Calculated properties

Within rev-vdW-DF2, the dissociation of adsorbed CHC into adsorbed C2 and H on Rh(111) (remark: not checked against measurements) is found to have a reaction energy at infinite separation of the adsorbed species of 0.56 eV.

Within DFT (PBEsol), the clean W-terminated WC(0001) surface with an adsorbed Pd_4 cluster (minimum-energy configuration found, non-reacted with the surface) (remark: the same calculation in r2SCAN+rVV10 missed its lab check; a larger cell may hold a lower, longer shape) is found to have an Eb/n relative to isolated adatoms (positive = attractive) of 0.12 eV, an adatom detachment energy (one atom, final state an isolated adatom) of 0.16 eV, a ΔE per atom relative to bulk metal of -0.58 eV, a per-atom atomization energy of the supported cluster, to free atoms and the bare surface of 5.02 eV and a dissociation energy into adsorbed 2-atom and 2-atom clusters of 0.30 eV.